* MoOBr3 adsorbed on Mo(110) precovered with 8.0 O per nm², 1.12 nm² cell: rev-vdW-DF2 (remark: the layer rearranges into a higher form than its reference, and a lower one may exist) shortest adsorbate-surface Mo-Mo bond length 2.52 Å, d_min(Br–Mo), adsorbate Br to surface Mo 2.71 Å, d_min(O–Mo), adsorbate O to surface Mo 2.07 Å, longest intra-adsorbate Mo-Br bond length 2.71 Å, r(Mo–O) within the adsorbate 2.12 Å
* Mo(NMe2)4 adsorbed on bare β-Mo2N(001), molecularly adsorbed at 0.69 per nm²: rev-vdW-DF2 (remark: the surface is metastable, as it has a lower form) shortest Mo(ads)–Mo(surf) bond 2.58 Å